Computed values

[PBEsol on HSE06 geometries] monoclinic hafnium oxide (P21/c), H interstitial defect next to an O vacancy defect, charge -2, spin 1/2, on the O site with 4 Hf at a mean 2.20 Å, about C1 symmetry, nucleus: Hf with 7 O at 2.05 to 2.33 Å and 1 H at 2.49 Å, 5.67 Å from the atom with the most spin: atomic spin population (Voronoi partitioning) = 0.003 electrons
[r²SCAN on HSE06 geometries] α-alumina, Al-site Hf, charge 0, spin 1/2, about C3 symmetry, nucleus: Al with 6 O at 1.82 to 1.99 Å, 2.91 Å from the atom with the most spin, mean of 3 alike: atomic spin population (Voronoi partitioning) = 0.003 electrons
[DD-PBE0 on HSE06 geometries] silicon, Co interstitial defect, charge +1, spin 1, about Td symmetry, nucleus: Co with 10 Si at 2.42 to 2.74 Å, part of the defect and with the most spin: atomic spin population (Voronoi partitioning) = 1.595 electrons
[DFT-HSE06] β-gallium oxide, O-site F next to O-site C, charge 0, spin 1/2, on the O site with 3 Ga at a mean 1.91 Å and the O site with 3 Ga at a mean 1.87 Å, about C1 symmetry, nucleus: F with 2 Ga at 1.89 to 2.14 Å, part of the defect, 2.99 Å from the atom with the most spin (remark: this charge is never the stable one): atomic spin population (Voronoi partitioning) = 0.005 electrons, local p-channel spin population (PAW-sphere projection) = 0.002 electrons
[r²SCAN on HSE06 geometries] alpha-quartz silica (P3221), H interstitial defect next to a Si vacancy defect, charge +1, spin 1, about C1 symmetry, nucleus: Si with 4 O at 1.57 to 1.80 Å, part of the defect, 3.48 Å from the atom with the most spin: atomic spin population (Voronoi partitioning) = 0.001 electrons
[PBEsol on HSE06 geometries] hexagonal lanthanum oxide, La-site Al, charge +1, spin 1/2, about Cs symmetry, nucleus: La with 7 O at 2.32 to 2.67 Å, 2.67 Å from the atom with the most spin: atomic spin population (Voronoi partitioning) = 0.011 electrons
[r²SCAN on HSE06 geometries] 4H-silicon carbide, F interstitial defect next to a Si vacancy defect, 4H polytype, charge -2, spin 1/2, on the quasi-cubic site of Si, about Cs symmetry, nucleus: C with 4 Si at 1.86 to 1.90 Å, 2.86 Å from the atom with the most spin, mean of 2 alike: atomic spin population (Voronoi partitioning) = 0.035 electrons
[r²SCAN on HSE06 geometries] gallium phosphide, P vacancy defect next to a Ga vacancy defect, charge +1, spin 1/2, about Cs symmetry, nucleus: Ga with 4 P at 2.34 to 2.38 Å, 2.35 Å from the atom with the most spin, mean of 2 alike: atomic spin population (Voronoi partitioning) = 0.011 electrons
[r²SCAN on HSE06 geometries] beta-silicon nitride (P63/m), Si-site Mg, charge -1, spin 1/2, about Cs symmetry, nucleus: Si with 4 N at 1.72 to 1.74 Å, 1.74 Å from the atom with the most spin, mean of 2 alike: atomic spin population (Voronoi partitioning) = 0.001 electrons
[DD-PBE0 on HSE06 geometries] HfSiO4 (I41/amd), Al on Si's site, charge +1, spin 1, about C2 symmetry, nucleus: Si with 4 O at 1.62 to 1.63 Å, 3.27 Å from the atom with the most spin, mean of 2 alike (remark: a lower, rearranged state exists): atomic spin population (Voronoi partitioning) = -0.002 electrons
[DD-PBE0 on HSE06 geometries] gallium arsenide, H interstitial defect next to a Ga vacancy defect, charge -1, spin 1/2, about Cs symmetry, nucleus: As with 4 Ga at 2.45 to 2.47 Å, 4.15 Å from the atom with the most spin, mean of 2 alike (remark: probably depends on the cell's size): atomic spin population (Voronoi partitioning) = 0.022 electrons
[r²SCAN on HSE06 geometries] tetragonal rutile tin dioxide, Sn vacancy defect next to O-site F, charge -2, spin 1/2, about C1 symmetry, nucleus: Sn with 6 O at 2.03 to 2.07 Å, 3.95 Å from the atom with the most spin: atomic spin population (Voronoi partitioning) = 0.000 electrons